Crystal  Space group  Functional  Remark  Formation enthalpy [eV atom⁻¹]  measured
Ba₂Pt₂ZnCd  C2/m, No. 12  r2SCAN  -  -0.70  -
AgCd₂InO₄  I4̄2m, No. 121  r2SCAN+D4  -  -1.11  -
Sc₂Au₂CuAg  I4/mmm, No. 139  PBEsol  -  -0.58  -
La₂Cu₂GeGa  P6̄m2, No. 187  SG4  -  -0.55  -
Sr₂Ag₂NiO₂Se₂  I4/mmm, No. 139  PBEsol  -  -1.30  -
Cs₂K₂BeAs₂  R3̄m, No. 166  SCAN  -  -0.53  -
FrInSe2  R-3m  PET-MAD-S 1.6+D3(BJ) (machine-learned potential)  -  -0.98  -
BaCuZnIn  R3m, No. 160  PET-OMAD-S (machine-learned potential)  -  -0.17  -
NbRuPtPd  Pmmm, No. 47  r2SCAN  -  -0.45  -
hexagonal nickel monosulfide  -  RPA@r2SCAN  doubtful: it includes the strain energy of another functional's geometry  -0.36  formation enthalpy = -92.8 kJ/mol (NiAs type, 298 K)
K₃SbS₂Se₂  Fmm2, No. 42  PBEsol  -  -0.87  -
LaNiO3  R-3c  PBEsol  -  -2.25  -
Ti₂NbSn  Cmcm, No. 63  r2SCAN  -  -0.37  -
KBC  P63/mmc  vdW-DF3-opt1  -  0.10  -
MgLaSn  I4/mmm, No. 139  SevenNet-0 (machine-learned potential)  -  -0.60  -
AlB₄N₃P₂  R3m, No. 160  LAK  doubtful: it includes the strain energy of another functional's geometry  -0.57  -
Y2SiAlC  P4/mmm  vdW-DF2  -  -0.44  -
NbZrN  P4/nmm, No. 129  AM05  -  -0.89  -
Sn₃Ge₅  P4̄3m, No. 215  vdW-DF-cx  -  0.03  -
Au₂GaAlO₄  P6̄m2, No. 187  r2SCAN  -  -1.70  -
RbBaHgAs  F4̄3m, No. 216  HSE06  -  -0.63  -
ZrCu₄Sn  F4̄3m, No. 216  HSE06  -  -0.05  -
Ba₃CaMg₂  P4/mmm, No. 123  PET-OMAD-S (machine-learned potential)  -  -0.02  -
MgHgS₂  I4̄2d, No. 122  PET-OMat-S (machine-learned potential)  -  -0.77  -
RbKH₂I₄  I222, No. 23  HSE06  -  -0.88  -
V₄Nb  R3̄m, No. 166  PET-MAD-S 1.6 (machine-learned potential)  -  0.04  -
NaMg₂InSeS₃  Cm, No. 8  PBEsol  -  -1.09  -
VNb₂Rh₃  P4/mmm, No. 123  SevenNet-l3i5 (machine-learned potential)  -  -0.39  -
Pt₈Co₂ZnHg  I4/mmm, No. 139  r2SCAN  -  -0.15  -
Li₂MgSnSe₂Te₂  C2, No. 5  LDA  -  -0.78  -
Ag₂CuAsO₄  I4̄, No. 82  MS2  doubtful: it includes the strain energy of another functional's geometry  -0.63  -
CaZn₂WO₆  R3, No. 146  WC  -  -2.10  -